Calculated properties

Q: What does r²SCAN give for triclinic Co2Cu6Ni3Pt5 [P1, no. 1] (P1-ordered, unlike-pair fraction 41%)?
A: The net magnetization is 0.42 μB per atom.

Task: estimate the PBEsol result for orthorhombic Cu2Lu3MgRh3 [Amm2, no. 38] ((001) biaxial strain, ε = +0.8%).
Answer: computed electronic band gap 0.00 eV

Q: What does PBEsol give for tetragonal Al8AuGa4La2Pt [I4/mmm, no. 139] (remark: without LO-TO splitting)?
A: The highest Γ-point phonon frequency is 358 cm⁻¹.

Task: estimate the PET-OMat-S (machine-learned potential) result for tetragonal Ru2TaTi [P4/mmm, no. 123].
Answer: bulk elastic modulus 226 GPa

Q: What does r²SCAN give for Cd5Zn2Se7 [R3m]?
A: The electron band mass is 0.10 m_0.

Task: estimate the HSE06 result for orthorhombic PtRhTa2 [Cmmm, no. 65].
Answer: computed electronic band gap 0.00 eV

Q: What does LDA give for Co2Pt [Cmcm]?
A: The atomic volume is 11.8 Å^3/atom.

Task: estimate the PET-OMat-S (machine-learned potential) result for Co7Nb6 μ phase (P = 20 GPa).
Answer: atomic volume 12.7 Å^3/atom